Computed values

* molybdenum disilicide (MoSi₂), step along [3-31] on the (110) surface, C11b structure, unreconstructed, monolayer-high step: RPBE on rescaled PBEsol geometries (remark: the same calculation in r2SCAN+rVV10 missed its lab check) E_step per unit length (extrapolated to L → ∞ from terrace widths L = 3.4–10.2 Å) 104.8 meV/Å